Calculated properties

r2SCAN+rVV10 run on CuZn2AlTe4 [I-42m] finished: ρ_calc = 5.51 g cm⁻³, decomposition energy (negative if stable) = 0 meV per atom, cohesion energy = 3.12 eV per atom
DFT-PBE run on Sr2SeI2 [P-3m1] finished: ρ_calc = 3.93 g cm⁻³, decomposition energy (negative if stable) = 17 meV per atom, cohesion energy = 3.54 eV per atom